Calculated properties

crystal & system & functional & remark & quadrupole coupling C_Q of ¹⁷O [MHz] \\
\hline
InGaZnO4 (amorphous, quench rate = 270 K/ps) & O atom (bonded to 1 Ga and 2 Zn at 1.85 to 1.97 Å), undefected host, quenched structure no. 1 & LAK on r2SCAN geometries & such values missed their lab check; a learned potential made the glass; the sign means little, as η is near 1 & 4.96 \\
amorphous In-Ga oxide (In:Ga = 1:1) & O atom (bonded to 1 In and 2 Ga; 3.65 Å from the defect) at an O vacancy holding one H (charge -1; as H on metal; the missing O was bonded to 4 In; nearest metals In at 2.1 Å, In at 2.3 Å, In at 2.3 Å, In at 2.6 Å and Ga at 3.1 Å) & LAK on r2SCAN geometries & such values missed their lab check; a learned potential made the glass; it may ionize in a larger cell; metals trap two of the electrons, and in HSE06 such forms are almost never as stable as charge +1 & 3.10 \\